First-principles data

formula	symmetry	system	theory	result
VRh4Pt4	I4/mmm	(110) surface	r2SCAN	surface energy γ 2.1 J/m2
O8SmTlW2	C2/m, No. 12	-	r2SCAN	ΔEf -2.6 eV atom⁻¹
GeIn3O6(01-12) slab	R-3, No. 148	-	r2SCAN	surface energy γ 0.7 J/m2
GeSeSn4Te4	R3m, No. 160	-	r2SCAN+rVV10	net spin moment 0.0 μB per atom